Computed values

Task: estimate the r²SCAN result for P_O in LiNbO3-type ZnTiO3 (1/24 substitution).
Answer: calculated widest gap near the Fermi level 1.061 eV and calculated gap between filled and empty levels 1.061 eV
In experiments on undoped ZnTiO3 (R-3), the band gap is 3.1 eV.